In experiments on ZnTa2O6 (Pbcn), the band gap is 4.36 eV. When trirutile zinc tantalate is calculated with HSE06 hybrid DFT, the theoretical band gap is 4.51 eV. We ran HSE06 hybrid DFT on triclinic CoGe₈Sn₃Te₁₂ (space group P1) and found that its theoretical band gap is 0.00 eV. When PbBr4 (space group P21/c) is calculated with DD-RSH-CAM with spin-orbit coupling, the theoretical band gap is 3.18 eV. We ran HSE06 hybrid DFT on Pb5HfTi4O15 (space group Cm) and found that its theoretical band gap is 3.17 eV. We ran HSE06+D3 on tetragonal GeLi₂MgTe₄ (space group I4̄) and found that its theoretical band gap is 1.83 eV. When orthorhombic Rb₃Se₄Ta (space group Pnma) is calculated with DD-r²SCANH with spin-orbit coupling, the theoretical band gap is 4.12 eV. We ran HSE06 hybrid DFT on ScAl3N4 (space group Cm) and found that its theoretical band gap is 5.06 eV. We ran HSE06 hybrid DFT on triclinic Cd₄Ga₅KS₁₂ (space group P1) and found that its theoretical band gap is 3.16 eV.